DFT results

* tetragonal Ti₂PtSi₂ (space group P4/mbm): TPSS calculated band gap 0.00 eV
* NiAs-type MgTe (space group P63/mmc), +1.5% biaxial strain in the (11-20) plane: r2SCAN calculated band gap 1.37 eV; vs expt.: unstrained MgTe (phase not stated): band gap = 3.49 eV
* cubic BaGeF₆ (space group Fm-3m): AM05 (remark: doubtful: it includes the strain energy of another functional's geometry) energy of formation -3.03 eV/atom
* rhombohedral ZnAl₄As₄S (space group R3m), under biaxial strain of +2.4% in the (0001) plane: PBEsol lowest optical phonon at the zone centre (negative if imaginary) 50.44 cm⁻¹
* lonsdaleite Ge, +1.5% [0001]/[11-20] shear strain: BEEF-vdW energy relative to the unstrained cell 0.613 meV/atom, shear stress 0.534 GPa
* tetragonal Mg₂Pb₂SeTe₃ (space group P-4m2): r2SCAN hole mass (harmonic mean over directions) 0.972 m_e
* trigonal Al₃As₂Sb (space group P3m1): PBEsol on HSE06 bands + SOC electron mobility at 300 K (mean over directions) 381.6 cm²/(V s), electron mobility at 300 K (in the basal plane) 387.8 cm²/(V s), electron mobility at 300 K (along c) 369.1 cm²/(V s), hole mobility at 300 K (mean over directions) 307.4 cm²/(V s), hole mobility at 300 K (in the basal plane) 448.7 cm²/(V s), hole mobility at 300 K (along c) 24.59 cm²/(V s)
* monoclinic Mo₃S₂Se₃Te (space group Cm): rVV10 energy of formation -0.63 eV/atom
* β-cristobalite SiO2 (space group I-42d), +3% shear strain between [110] and [001]: r2SCAN lowest optical phonon at the zone centre (negative if imaginary) 132.7 cm⁻¹
* monoclinic Cs₂OsO₂Br₄ (space group C2/m): r2SCAN mean distance from the Br site to its first shell of neighbours 2.566 Å
* monoclinic As₄Se₅ (space group P2₁/m), external pressure of 3 GPa: r2SCAN+D3(BJ) lowest optical phonon at the zone centre (negative if imaginary) 23.29 cm⁻¹
* cubic YCo₄Ga (space group F-43m), -3% strain along the [001] axis, no transverse cell relaxation: PBEsol (remark: without LO-TO splitting) top optical phonon 345 cm-1